Calculated properties

According to PBE, a +1.5% strained surface with H₃CO–Si(O)(O)–Si(O)(O)–NH₂ dimers has an energy cost of strain and steric crowding of 1.13 eV per dimer and an E_ion of 3.71 eV.
According to PBE, the H₂N–Si–O–Si(NH)–Cl dimer under +0.5% strain has an energy cost of strain and steric crowding of 0.75 eV per dimer and an E_ion of 4.66 eV.
According to PBE, a surface of Si–NH–Si dimers terminated by Cl (left) and CH₃ (right), strained by +1 percent has an energy cost of strain and steric crowding of 0.60 eV per dimer and an E_ion of 4.38 eV.
According to PBE, H–Si(NH)–CH2–Si–OH dimers at +0.5% strain has an energy cost of strain and steric crowding of 1.27 eV per dimer.
According to PBE, the H–Si–(μ-O)–Si(O)–OCH₃ surface dimer has an energy cost of strain and steric crowding of 0.61 eV per dimer and an E_ion of 4.13 eV.
According to PBE, the HCC-Si(NH)-O-Si-Cl dimer configuration at ε = −1% has an energy cost of strain and steric crowding of 1.13 eV per dimer and an E_ion of 4.20 eV.
At the PBE level, HO–Si(NH)–CH2–Si–OCH3 dimers at −1% strain shows an energy cost of strain and steric crowding of 1.34 eV per dimer and an E_ion of 3.79 eV.
According to PBE, the H₂N–Si–Si–H surface dimer has an energy cost of strain and steric crowding of 0.06 eV per dimer.
According to PBE, the H–Si–O–Si–OH dimer configuration under −1% strain has an energy cost of strain and steric crowding of -0.06 eV per dimer and an E_ion of 4.53 eV.
According to PBE, HO–Si–Si(O)–SH dimers at −1.7% strain has an energy cost of strain and steric crowding of 0.99 eV per dimer and an E_ion of 4.75 eV.
At the PBE level, the F–Si(O)–Si–H dimer structure subjected to −1% applied strain shows an energy cost of strain and steric crowding of 0.96 eV per dimer and an E_ion of 5.68 eV.
According to PBE, the HO–Si(O)(O)–O–Si–CH₃ surface dimer at +0.5% strain has an energy cost of strain and steric crowding of 0.34 eV per dimer.
According to PBE, the dimerized H₃CO–Si(O)–Si–CH₃ surface strained by +1% has an energy cost of strain and steric crowding of 0.89 eV per dimer and an E_ion of 3.89 eV.
At the PBE level, H–Si(O)(O)–O–Si–Br dimers at +0.5% strain shows an energy cost of strain and steric crowding of 0.51 eV per dimer.
According to PBE, a surface with Br–Si–NH–Si(O)–Br dimers at a strain of +0.5% has an energy cost of strain and steric crowding of 1.04 eV per dimer and an E_ion of 5.24 eV.
According to PBE, the NC–Si–Si(NH)–CH₃ surface dimer under −0.8% strain has an energy cost of strain and steric crowding of 1.17 eV per dimer and an E_ion of 5.56 eV.
At the PBE level, F–Si(O)(O)–S–Si(O)–CH3 dimers at +1% strain shows an energy cost of strain and steric crowding of 1.85 eV per dimer and an E_ion of 5.15 eV.
At the PBE level, the H₃C–Si(O)(O)–O–Si–CH₃ surface dimer at +1% strain shows an energy cost of strain and steric crowding of 0.73 eV per dimer.
According to PBE, Cl–Si(O)(O)–O–Si–NH2 dimers at +0.5% strain has an energy cost of strain and steric crowding of 0.51 eV per dimer.
At the PBE level, the H₃CO–Si(CH₂)–O–Si(O)(O)–F surface dimer (ε = +1%) shows an energy cost of strain and steric crowding of 1.28 eV per dimer and an E_ion of 4.29 eV.
According to PBE, the H₂N–Si(O)–CH₂–Si–H surface dimer has an energy cost of strain and steric crowding of 0.94 eV per dimer and an E_ion of 3.57 eV.
At the PBE level, HO–Si(NH)–S–Si–SH dimers at +0.5% strain shows an energy cost of strain and steric crowding of 1.35 eV per dimer and an E_ion of 4.89 eV.
At the PBE level, the Cl–Si–Si–Cl surface dimer under −1% strain shows an energy cost of strain and steric crowding of 0.14 eV per dimer and an E_ion of 5.60 eV.
At the PBE level, H2N–Si–Si(O)–OH dimers at +2% strain shows an energy cost of strain and steric crowding of 0.67 eV per dimer and an E_ion of 4.31 eV.
According to PBE, H3CO–Si–O–Si–SH dimers has an energy cost of strain and steric crowding of 0.09 eV per dimer.
At the PBE level, the dimerized H₃C–Si(O)–Si–CH₃ surface strained by +0.72% shows an energy cost of strain and steric crowding of 1.12 eV per dimer and an E_ion of 3.91 eV.
At the PBE level, the dimerized H₃CO–Si(O)(O)–Si–OH surface strained by −2% shows an energy cost of strain and steric crowding of 0.79 eV per dimer and an E_ion of 4.06 eV.
At the PBE level, the Br–Si–Si–Br surface dimer under +1.5% strain shows an energy cost of strain and steric crowding of 0.05 eV per dimer and an E_ion of 5.38 eV.
At the PBE level, NC–Si(O)–O–Si–H dimers shows an energy cost of strain and steric crowding of 0.99 eV per dimer and an E_ion of 7.10 eV.
At the PBE level, a surface of NC–Si–Si–NH₂ dimers strained by +1% shows an energy cost of strain and steric crowding of -0.05 eV per dimer and an E_ion of 5.79 eV.
At the PBE level, H2N–Si–O–Si(O)(O)–CH3 dimers at +0.5% strain shows an energy cost of strain and steric crowding of 0.49 eV per dimer and an E_ion of 3.89 eV.
At the PBE level, NC–Si–O–Si–H dimers at +1.5% strain shows an energy cost of strain and steric crowding of 0.26 eV per dimer and an E_ion of 6.71 eV.